Calculated properties

Au2 Hg1 Te2 (C2/m) by r2SCAN+rVV10 -> m_e* 0.10 mₑ
Ca2AuSn3 (Fmmm) by DFT-r2SCAN -> average interband dielectric loss factor ε″ over the 800–2500 nm band 22